Computed values

Within DFT-PBEsol, BiSbTe3 (space group R3m) (at 4 GPa) is found to have a relative volume change of -5.955 %. Within SCAN, InAgCu2 (space group P-3m1) (remark: doubtful) is found to have an average DOS within approximately ±0.2 eV of the Fermi level of 0.274 states/eV per atom. Within DFT-PBEsol, In6P2AsSb3 (space group Pmm2) (remark: without LO-TO splitting) is found to have a top zone-centre optical mode of 288 1/cm. Within DFT (LDA), GaAlP2 (space group P3m1) (at 20 GPa) is found to have a relative volume change of -14.77 %. Within rSCAN, SiGe (space group R3m) is found to have a directional harmonic mean hole mass ⟨1/mh*⟩⁻¹ of 0.192 m_e. NbW2MoS8 (space group P-6m2) was studied in GFN1-xTB (tight binding), where its bulk elastic modulus equals 58 GPa. Within DFT-r2SCAN, Nb6CN2 (space group P-3m1) (biaxial ε∥ = -1%, (0001) plane) (remark: doubtful: the average over energy may be far from the value at the Fermi level itself, and can even change the other way) is found to have an average DOS within approximately ±0.2 eV of the Fermi level of 0.412 states/eV per atom. Within DFT-PBE, CoCu (space group Pm-3m) is found to have an average DOS within approximately ±0.2 eV of the Fermi level of 0.857 states/eV per atom, an avg. Fermi velocity vF of 3.246 10⁵ m/s, a spin polarisation in the vicinity of the Fermi level of -72.36 % and a highest spin moment of any atom of 1.403 μB. In2BAs3 (space group P3m1) (-0.5% strain applied along the [0001] axis) was studied in DFT-PBEsol, where its average volume per atom equals 23.1 A^3/atom. Within DFT-HSE06, SnGeSb4Te8 (space group R-3m) is found to have a calculated bandgap energy of 0.49 eV. WMo3S8 (space group Imm2) was studied in vdW-DF-cx, where its directional harmonic mean hole mass ⟨1/mh*⟩⁻¹ equals 0.671 m_e. Within DFT-PBE, CrMn3O8 (space group C2/m) (-0.8% strain applied along the [001] axis) is found to have an average DOS within approximately ±0.4 eV of the Fermi level of 0.290 states/eV per atom, a spin polarisation in the vicinity of the Fermi level of -44.57 %, a highest spin moment of any atom of 2.528 μB, a strain energy Es of 0.203 meV atom⁻¹ and a uniaxial stress (tension positive) of -0.359 GPa. Bi2RuScO6 (space group R3) was studied in MACE-MPA-0 (machine-learned potential), where its enthalpy of formation equals -1.78 eV per atom. Al4Te2SeS (space group P3m1) was studied in PET-MAD-S 1.6+D3(BJ) (machine-learned potential), where its average volume per atom equals 27.0 A^3/atom. Within DFT (LDA), α-CsReO4 is found to have a CBM effective mass of 2.13 m_e. Within CHGNet 0.3.0 (machine-learned potential), ZrTi3NbN5 (space group I4mm) (biaxial ε∥ = -1.2%, (001) plane) is found to have a strain energy Es of 3.011 meV atom⁻¹ and a mean biaxial stress (tension positive) of -4.178 GPa.